1. 4H-silicon carbide in P6_3mc, Os_{Si}, 4H polytype, charge +1, spin 1/2, on the quasi-cubic site of Si, about Cs symmetry, nucleus: Si with 4 C at 1.87 to 1.91 Å, 3.11 Å from the atom with the most spin, mean of 4 alike: HSE06 hybrid DFT net unpaired spin inside the atomic Voronoi polyhedron 0.018 electrons, spin-up minus spin-down s occupation in the atom's PAW sphere 0.004 electrons, l = 1 component of the spin population in the atom's PAW sphere 0.011 electrons, d-orbital spin population in the atom's PAW sphere 0.001 electrons
2. alpha-alumina in R-3c, Se_{O}, charge +1, spin 1/2, about C2 symmetry, nucleus: Se with 4 Al at 2.18 to 2.33 Å, part of the defect and with the most spin: PBEsol on HSE06 geometries (remark: this charge is never the stable one) net unpaired spin inside the atomic Voronoi polyhedron 0.529 electrons